Simulation summary

Crystal; Symmetry; System; Theory; Result
Gd3La5O12 (001) surface; P1; LaO2-terminated, with La2O beneath and, on the other side, La3GdO6-terminated, with LaO2 and O beneath; r2SCAN; "mean surface energy γ 0.98 J m⁻²; energy of filled surface states above the top of the valence band 0.23 eV; energy of the lowest unoccupied surface state below the CBM 0.52 eV; directionally averaged mean tensile surface stress f 0.4 N/m"
AuGeY (0001) surface; P63mc; terminated by a half layer of Y, with Au beneath and, on the other side, terminated by a half layer of Y, with Ge beneath; r2SCAN; "mean surface energy γ 1.42 J m⁻²; directionally averaged mean tensile surface stress f 1.1 N/m"
CaPt2Si2; P4/nmm; (001) surface, ending in Ca over Pt and, on the other side, ending in Si over 2 Pt; r2SCAN; "mean surface energy γ 1.32 J m⁻²; directionally averaged mean tensile surface stress f -0.5 N/m"
AuLuSi (0001) surface; P-6m2; Lu-terminated, with Au beneath and, on the other side, Au-terminated, with Si beneath; r2SCAN; "mean surface energy γ 1.42 J m⁻²; directionally averaged mean tensile surface stress f -0.4 N/m"
Cu3Sn (110) surface; Cmcm; Cu-terminated, with Cu, Sn, Cu and Cu beneath and, on the other side, Sn-terminated, with Cu and Cu beneath; r2SCAN; "mean surface energy γ 1.11 J m⁻²; directionally averaged mean tensile surface stress f 1.4 N/m"
CoGa2F9; C2/m; (110) surface, ending in half a plane of F over CoF and, on the other side, ending in half a plane of F over GaF; r²SCAN+U; "mean surface energy γ 0.66 J m⁻²; energy of filled surface states above the top of the valence band 0.71 eV; directionally averaged mean tensile surface stress f 0.7 N/m"
thulium pentaphosphide (TmP5); P21/m; (010) surface plane, TmP-terminated, with P beneath and, on the other side, P-terminated, with P and P beneath; r2SCAN; "mean surface energy γ 0.98 J m⁻²; energy of filled surface states above the top of the valence band 0.24 eV; directionally averaged mean tensile surface stress f 1.1 N/m"
Ba2BiCa2SSb (112) surface; I4mm; terminated by a half layer of Ca, with Ba and Sb beneath and, on the other side, terminated by a half layer of Ca, with Ba and Bi beneath; r²SCAN+rVV10; "mean surface energy γ 0.68 J m⁻²; directionally averaged mean tensile surface stress f 0.5 N/m"